La2Rh2Ag (P2/m), -1.2% (001) biaxial strain by PET-MAD-S 1.6 (machine-learned potential) (remark: without LO-TO splitting) -> highest zone-center phonon 160 cm-1
Rb2SrSnTe4 (I-42m) by rev-vdW-DF2 (remark: without LO-TO splitting) -> highest zone-center phonon 163 cm-1